Computed values

r2SCAN ΔSCF on r2SCAN+rVV10 geometries predicts that a surface Co atom (bonded to 9 Co, and to Cl and Hf of the adsorbate; 0.1 Å above the adsorbate-free surface's top heavy atom; one of 2 alike) beside intact adsorbed HfCp2Cl2 on clean (0001) surface of cobalt (coverage 1.19 per nm²) (remark: its lab check passed, but had no case like this; its calibration, in a metal, may not carry over; about the mean of a spin-split line) has a core-level Co 2p3/2 binding energy (from the Fermi level, calibrated to one measured line) of 778.29 eV.